First-principles data

HSE06 on r2SCAN geometries run on amorphous mixed oxide of indium, gallium and zinc in the atomic proportions 1:3:2, O atom (bonded to 2 Ga and 1 Zn; 3.39 Å from the defect) at interstitial H (charge -1; as H on metal; nearest metals Zn at 1.8 Å, In at 1.8 Å, Ga at 2.6 Å, Zn at 2.9 Å and Zn at 3.0 Å) (remark: such values missed their lab check; a learned potential made the glass; usually not the lowest form at this charge) finished: C_Q (e²qQ/h) of ¹⁷O = 5.62 MHz
HSE06 on r2SCAN geometries run on low-density amorphous InGaZnO₄ (5.53 g/cm³), O atom (bonded to 4 In; 3.35 Å from the defect) at an O vacancy holding one H (charge -1; as H on metal; the missing O was bonded to 2 In and 1 Zn; nearest metals Zn at 1.7 Å, In at 1.7 Å, In at 2.3 Å, Zn at 3.2 Å and In at 3.3 Å) (remark: such values missed their lab check; a learned potential made the glass; metals trap two of the electrons, and in HSE06 such forms are almost never as stable as charge +1) finished: C_Q (e²qQ/h) of ¹⁷O = -2.06 MHz